Calculations on P63/mmc BaAgP(0001) on P-3m1 SnSe2(0001) with r2SCAN+rVV10 with HSE06 band edges yield a valence offset (film less substrate) of 1.14 eV and a conduction offset (film less substrate) of 0.60 eV.
Calculations on the La0.5Bi0.5Ga0.75In0.25O3/LaGaO3 interface, pseudomorphic on La0.5Bi0.5Ga0.75In0.25O3(001) with a dielectric-dependent hybrid+SOC yield a hole barrier from the first layer into the second of 0.710 eV, a calculated first layer's gap of 3.996 eV and a calculated second layer's gap of 5.623 eV.